Relaxed structures from a DFT study of these cases:
- the etch step H(g) → H (on its neighbour Si), with the surface's Si-Si parted (the first reaction of H• near the Si-Si back bond of (*Si)2(*SiCl)SiCl) on Si(100)-(2×1), with one Cl on each dimer atom
- the etch step (*Si)2(*SiCl)SiCl + H(g) → (*Si)(*SiCl)SiHCl + *Si• (H• breaking the Si-Si back bond) on Si(100)-(2×1), with one Cl on each dimer atom

They can include metastable forms and reference structures, such as a clean host or a free molecule. Learned potentials proposed many of the starting structures, and made any amorphous part.

A slab (Cl8H17Si56, net moment 1 μB), relaxed in r2SCAN+rVV10 with the first 32 atoms held:
81
Lattice="10.8715 0 0 0 10.8715 0 0 0 25" pbc="T T F"
H 0.805 0.805 6.004
H 6.24 0.804 6
H 1.913 1.913 6.004
H 7.35 1.914 6
H 3.523 3.523 6.004
H 8.958 3.522 6
H 4.63 4.63 6.004
H 10.068 4.632 6
H 0.804 6.24 6
H 6.241 6.241 6.004
H 7.348 7.348 6.004
H 1.914 7.35 6
H 3.522 8.958 6
H 8.959 8.959 6.004
H 4.632 10.068 6
H 10.066 10.066 6.004
Si 0 0 6.927
Si 5.436 0 6.927
Si 2.718 2.718 6.927
Si 8.154 2.718 6.927
Si 0 5.436 6.927
Si 5.436 5.436 6.927
Si 2.718 8.154 6.927
Si 8.154 8.154 6.927
Si 4.077 1.359 8.286
Si 9.513 1.359 8.286
Si 1.359 4.077 8.286
Si 6.795 4.077 8.286
Si 4.077 6.795 8.286
Si 9.513 6.795 8.286
Si 1.359 9.513 8.286
Si 6.795 9.513 8.286
Si 8.129 0.023 9.643
Si 5.451 2.7 9.641
Si 10.854 2.738 9.647
Si 8.185 5.409 9.648
Si 2.695 5.457 9.644
Si 0.023 8.127 9.639
Si 5.416 8.172 9.641
Si 2.734 10.86 9.638
Si 1.36 1.363 10.934
Si 4.067 4.072 10.927
Si 6.793 6.785 10.921
Si 9.51 9.503 10.911
Si 6.785 1.365 11.072
Si 9.531 4.077 11.094
Si 1.361 6.796 11.08
Si 4.079 9.524 11.058
Si 5.417 5.434 12.248
Si 8.157 8.143 12.237
Si 10.861 10.861 12.233
Si 2.723 2.717 12.268
Si 8.138 2.726 12.468
Si 0.026 5.44 12.506
Si 2.712 8.18 12.454
Si 5.431 10.869 12.468
Si 9.53 1.258 13.694
Si 4.01 1.409 13.741
Si 6.723 4.162 13.725
Si 4.178 6.806 13.661
Si 9.445 6.855 13.73
Si 6.86 9.44 13.705
Si 1.286 9.58 13.723
Si 1.431 3.983 13.765
Si 2.184 0.508 14.944
Si 0.427 2.18 14.897
Si 7.639 5.955 14.946
Si 5.939 7.67 14.94
Si 10.367 8.65 14.931
Si 8.65 10.342 14.935
Si 5.029 3.144 14.988
Si 3.004 4.28 15.517
H 2.565 3.269 16.522
Cl 2.93 6.031 16.607
Cl 5.773 2.461 16.789
Cl 10.683 2.7 16.798
Cl 2.657 0.023 16.89
Cl 8.105 5.472 16.892
Cl 10.839 8.165 16.875
Cl 5.516 8.27 16.861
Cl 8.224 10.793 16.894
